DFT results

Within r²SCAN, Mg₂Ag₅Zn₅ [C2/m, no. 12] is found to have a volume-normalized absorption cross section of a small nanosphere in water (400–700 nm) of 14 μm²/μm³ and a volume-normalized absorption cross section of a small nanosphere in water (700–1350 nm) of 2.5 μm²/μm³.
Within r²SCAN, Co₃Ru [I4/mmm, no. 139] is found to have a real part of the relative permittivity at 633 nm of -4.0 and an imaginary part of the dielectric function at 633 nm of 31.